Simulation summary

| Formula | Symmetry | System | experiment | Method | Remark | Result |
|---|---|---|---|---|---|---|
| Sr2TeSeV4O16 | C2/m, monoclinic | - | - | SevenNet-0 (machine-learned potential) | - | volume 16.0 Å³ per atom |
| Y2Se3 | P-3m1 | +1.5% shear strain between [1-100] and [0001] | - | HISS | - | theoretical band gap 2.14 eV |
| CaAg | Pm-3m, cubic | - | - | HSE06 hybrid DFT | - | elastic constant C44 16.46 GPa; Poisson's ratio (Hill average) 0.307; longitudinal speed of sound in a polycrystal 3.400 km/s; transverse speed of sound in a polycrystal 1.793 km/s; elastic Debye temperature 200.2 K |
| Rb2Cd2PAs | P3m1 | - | - | PET-MAD-S 1.6 (machine-learned potential) | - | shear modulus (Hill average) 12.03 GPa; Young's modulus (Hill average) 31.42 GPa; elastic constant C11 69.06 GPa; elastic constant C12 22.41 GPa; elastic constant C13 6.89 GPa; elastic constant C33 43.80 GPa |
| Ca2HgC3N6 | C2/m, monoclinic | - | - | DFT (PBEsol) | - | hole mass (harmonic mean over directions) 0.874 m_e |
| ordered InAs0.5P0.5 | P4/mmm, tetragonal | - | - | r2SCAN meta-GGA | - | volume 21.9 Å³ per atom |
| Hf5ZrO3 | R3, rhombohedral | - | - | MS-B86bl | - | density of states within about 0.2 eV of the Fermi level 0.234 states/eV per atom |
| CdHfPd2 | Fm-3m | - | - | r2SCAN meta-GGA | - | theoretical band gap 0.00 eV |
| lanthanum fluorosulfide | P63/mmc, hexagonal | - | LaSF (tetragonal PbFCl type, P4/nmm): density = 5.581 g/cm³ (X-ray density) | DFT (PBEsol) | - | lattice constant a 4.131 Å; lattice constant c 7.666 Å; density 5.567 g/cm³; mean distance to the nearest neighbour 2.610 Å |
| Rb2CuPo2 | Ibam, orthorhombic | - | - | r2SCAN meta-GGA | - | density of states within about 0.2 eV of the Fermi level 0.903 states/eV per atom |
| Mo2GaC | P-6m2, hexagonal | - | - | DFT (PBEsol) | - | volume 12.8 Å³ per atom |
| Co4PtNi | Pmm2, orthorhombic | - | - | BEEF-vdW | - | density of states within about 0.2 eV of the Fermi level 1.113 states/eV per atom; spin polarisation near the Fermi level -71.77 %; largest spin moment on one atom 1.786 μB |
| Ta2NiAs | P21/m | - | - | DFT-LDA | doubtful: it includes the strain energy of another functional's geometry | formation energy -0.40 eV per atom |
| LiIn2BiSe2 | I-4m2, tetragonal | - | - | PET-MAD-S 1.6 (machine-learned potential) | without LO-TO splitting | highest zone-center phonon 329 cm⁻¹ |
| LaOsAl4 | Pmma, orthorhombic | -1.2% biaxial strain in the (010) plane | - | BEEF-vdW | - | volume 19.2 Å³ per atom |
| dibarium trisilicate | P21, monoclinic | - | - | HSEsol+SOC | doubtful | hole mass (harmonic mean over directions) 4.922 m_e |
| TaNb2W3Al2 | C2, monoclinic | - | - | PET-OMat-S (machine-learned potential) | - | formation energy -0.10 eV per atom |
| Sc3AlIn2F14 | Imm2 | - | - | PET-MAD-S 1.6 (machine-learned potential) | - | formation energy -3.67 eV per atom |
| PtCu3Al4 | P4/mmm, tetragonal | - | - | DFT (PBEsol) | - | volume 13.3 Å³ per atom |
| Sr3Mg2P4 | C2/m, monoclinic | - | - | MACE-MPA-0 (machine-learned potential) | without LO-TO splitting | highest zone-center phonon 369 cm⁻¹ |
| In6C3N2 | R-3m | - | - | MACE-MPA-0 (machine-learned potential) | - | formation energy 0.66 eV per atom |
| Hg6ZnCd5Se4Te8 | Fmm2, orthorhombic | - | - | r2SCAN meta-GGA | - | lattice constant a 9.066 Å; lattice constant b 9.083 Å; lattice constant c 38.01 Å; density 6.721 g/cm³; mean distance to the nearest neighbour 2.732 Å; shortest distance from Hg to its first shell of neighbours 2.707 Å |
| Mg2Hg2SSe3 | R3m, rhombohedral | +1.5% uniaxial strain along [1-100] | - | B1WC | - | theoretical band gap 0.85 eV |
| Ti2Zr2Se7Te | Pm | - | - | r²SCAN+D3(BJ) | - | theoretical band gap 0.00 eV |